DFT results

With HSE06 hybrid DFT, we obtain for an O vacancy near the interface of m-HfO2(001) on a-SiO2 (depth 0.8 Å into m-HfO2 measured from interface 2, 2 Hf neighbours) (remark: one site in one model; this method missed its lab check) an optical level for charge -1 to 0, above the valence-band maximum of monoclinic HfO2 of 4.30 eV, a reorganisation energy released in charge state 0 after vertical charge transition from -1 of 1.12 eV and a mass-weighted distortion ΔQ (0/-1) of 4.2 amu^½ Å.